First-principles data

* amorphous InGaZnO4 cooled from the melt at 3 K/ps, Ga atom (with a share of the trapped electrons; neighbours O at 1.85, 1.91 and 1.95 Å; nearest metal Ga at 2.37 Å; 1.92 Å from the defect) at an O vacancy (charge 0; the missing O was bonded to 3 Ga; nearest metals Ga at 1.7 Å, Ga at 1.9 Å, Ga at 2.4 Å, Ga at 2.8 Å and Zn at 3.3 Å): HSE06 on r2SCAN geometries (remark: such values missed their lab check; a learned potential made the glass) quadrupole coupling C_Q of ⁷¹Ga -35.0 MHz, field-gradient asymmetry η 0.24
* amorphous phase of In-Ga-Zn-O with 2:1:2 cation stoichiometry, Ga atom (bonded to 4 O; 2.33 Å from the defect) at interstitial H (charge +1; as a hydroxyl; nearest metals Ga at 2.3 Å, Ga at 2.3 Å, Zn at 2.7 Å, In at 2.8 Å and Zn at 3.0 Å): HSE06 on r2SCAN geometries (remark: such values missed their lab check; a learned potential made the glass) quadrupole coupling C_Q of ⁷¹Ga -13.5 MHz
* amorphous phase of In-Ga-Zn-O with 1:3:2 cation stoichiometry, Ga atom (bonded to 4 O at 1.80 to 1.87 Å) (the lower in coupling of 2 such), melt-quench model no. 7, without defects: DFT (r2SCAN) (remark: such values missed their lab check; a learned potential made the glass) quadrupole coupling C_Q of ⁷¹Ga -11.9 MHz, field-gradient asymmetry η 0.79
* amorphous Ga-Zn oxide (Ga:Zn = 2:1), Ga atom (with a share of the trapped electrons; neighbours O at 1.88, 1.90 and 1.95 Å; nearest metal Ga at 2.40 Å; 2.98 Å from the defect) at an O vacancy holding one H (charge -1; as H on metal; the missing O was bonded to 3 Ga; nearest metals Ga at 1.9 Å, Ga at 1.9 Å, Ga at 2.3 Å, Zn at 3.2 Å and Ga at 3.3 Å): HSE06 on r2SCAN geometries (remark: such values missed their lab check; a learned potential made the glass; metals trap two of the electrons, and in HSE06 such forms are almost never as stable as charge +1) quadrupole coupling C_Q of ⁷¹Ga 22.3 MHz, field-gradient asymmetry η 0.48
* amorphous phase of In-Ga-Zn-O with 2:2:1 cation stoichiometry, Ga atom (bonded to 4 O; 2.42 Å from the defect) at interstitial H (charge +1; as a hydroxyl; nearest metals Ga at 2.4 Å, Ga at 2.4 Å, In at 2.9 Å, In at 3.1 Å and Ga at 3.1 Å): DFT (r2SCAN) (remark: such values missed their lab check; a learned potential made the glass) quadrupole coupling C_Q of ⁷¹Ga -21.9 MHz, field-gradient asymmetry η 0.16
* amorphous ternary oxide containing indium and gallium in a mole ratio of 1 to 2, Ga atom (bonded to 4 O at 1.81 to 1.93 Å), melt-quench model no. 2, without defects: LAK on r2SCAN geometries (remark: such values missed their lab check; a learned potential made the glass) quadrupole coupling C_Q of ⁷¹Ga -23.0 MHz
* amorphous phase of In-Ga-Zn-O with 4:1:1 cation stoichiometry, Ga atom (with a share of the trapped electrons; neighbours O at 1.94, 1.97, 2.01 and 2.02 Å; nearest metal In at 2.77 Å; 4.69 Å from the defect) at interstitial H (charge -1; as a hydroxyl; nearest metals In at 2.6 Å, In at 2.6 Å, Zn at 2.7 Å, In at 2.8 Å and In at 2.8 Å): HSE06 on r2SCAN geometries (remark: such values missed their lab check; a learned potential made the glass; metals trap two of the electrons, and in HSE06 such forms are almost never as stable as charge +1) quadrupole coupling C_Q of ⁷¹Ga 17.4 MHz, field-gradient asymmetry η 0.29
* amorphous In-Ga-Zn oxide (In:Ga:Zn = 2:3:1), Ga atom (bonded to 5 O; to 4 O without the defect; 3.89 Å from the defect) at an O vacancy holding one H (charge -1; as H on metal; the missing O was bonded to 2 In and 1 Ga; nearest metals Ga at 1.8 Å, In at 2.2 Å, In at 2.2 Å, Ga at 3.4 Å and In at 3.5 Å): HSE06 on r2SCAN geometries (remark: such values missed their lab check; a learned potential made the glass; it may ionize in a larger cell; metals trap two of the electrons, and in HSE06 such forms are almost never as stable as charge +1; includes a lasting rearrangement of the glass) quadrupole coupling C_Q of ⁷¹Ga -12.3 MHz
* amorphous In-Ga-Zn oxide (In:Ga:Zn = 10:1:1), Ga atom (bonded to 4 O; to 5 O without the defect; 2.35 Å from the defect) at an O vacancy holding two H (charge +2; as one H on metal and a hydroxyl; the missing O was bonded to 2 In, 1 Ga and 1 Zn; nearest metals In at 2.1 Å, Zn at 2.2 Å, In at 2.2 Å, Ga at 2.4 Å and Ga at 3.7 Å): LAK on r2SCAN geometries (remark: such values missed their lab check; a learned potential made the glass) quadrupole coupling C_Q of ⁷¹Ga 17.8 MHz
* amorphous ternary oxide containing indium and gallium in a mole ratio of 1 to 1, Ga atom (bonded to 5 O; 3.28 Å from the defect) at an O vacancy (charge +2; the missing O was bonded to 2 In and 1 Ga; nearest metals In at 2.1 Å, In at 2.7 Å, Ga at 3.0 Å, Ga at 3.1 Å and Ga at 3.2 Å): DFT (r2SCAN) (remark: such values missed their lab check; a learned potential made the glass; includes a lasting rearrangement of the glass) quadrupole coupling C_Q of ⁷¹Ga -8.8 MHz, field-gradient asymmetry η 0.86
* amorphous Ga2O3 (a-Ga2O3), Ga atom (bonded to 5 O; 3.02 Å from the defect) at interstitial H (charge +1; as a hydroxyl; nearest metals Ga at 2.3 Å, Ga at 2.4 Å, Ga at 2.4 Å, Ga at 2.8 Å and Ga at 3.0 Å): LAK on r2SCAN geometries (remark: such values missed their lab check; a learned potential made the glass; the sign means little, as η is near 1) quadrupole coupling C_Q of ⁷¹Ga 15.3 MHz
* amorphous phase of In-Ga-Zn-O with 2:1:1 cation stoichiometry, Ga atom (bonded to 5 O; 3.89 Å from the defect) at an O vacancy (charge +2; the missing O was bonded to 4 In; nearest metals In at 2.1 Å, In at 2.2 Å, In at 2.6 Å, In at 2.9 Å and In at 3.5 Å): HSE06 on r2SCAN geometries (remark: such values missed their lab check; a learned potential made the glass) quadrupole coupling C_Q of ⁷¹Ga 3.1 MHz
* amorphous phase of In-Ga-Zn-O with 1:2:1 cation stoichiometry, Ga atom (bonded to 4 O; 2.93 Å from the defect) at an O vacancy (charge +2; the missing O was bonded to 2 Ga and 1 Zn; nearest metals Zn at 2.1 Å, Ga at 2.7 Å, Ga at 2.9 Å, Ga at 3.3 Å and Ga at 3.3 Å): LAK on r2SCAN geometries (remark: such values missed their lab check; a learned potential made the glass; includes a lasting rearrangement of the glass) quadrupole coupling C_Q of ⁷¹Ga -34.1 MHz
* amorphous Ga-Zn oxide (Ga:Zn = 1:2), Ga atom (bonded to 4 O; 3.93 Å from the defect) at an O vacancy holding one H (charge +1; as H on metal; the missing O was bonded to 4 Zn; nearest metals Zn at 1.8 Å, Zn at 2.0 Å, Zn at 2.5 Å, Zn at 3.0 Å and Ga at 3.0 Å): LAK on r2SCAN geometries (remark: such values missed their lab check; a learned potential made the glass) quadrupole coupling C_Q of ⁷¹Ga -13.6 MHz
* amorphous phase of In-Ga-Zn-O with 3:1:2 cation stoichiometry, Ga atom (bonded to 4 O; 3.25 Å from the defect) (the lower in coupling of 2 such) at interstitial H (charge -1; as a hydroxyl; nearest metals Zn at 2.2 Å, In at 2.5 Å, In at 2.7 Å, Ga at 3.3 Å and Ga at 3.3 Å): DFT (r2SCAN) (remark: such values missed their lab check; a learned potential made the glass; the structure isn't a minimum in HSE06; it may ionize in a larger cell; metals trap two of the electrons, and in HSE06 such forms are almost never as stable as charge +1; includes a lasting rearrangement of the glass) quadrupole coupling C_Q of ⁷¹Ga -16.0 MHz, field-gradient asymmetry η 0.49
* amorphous phase of In-Ga-Zn-O with 5:1:6 cation stoichiometry, Ga atom (bonded to 4 O at 1.84 to 1.88 Å), melt-quench model no. 4, without defects: r2SCAN with semicore states (remark: such values missed their lab check; a learned potential made the glass) quadrupole coupling C_Q of ⁷¹Ga -13.9 MHz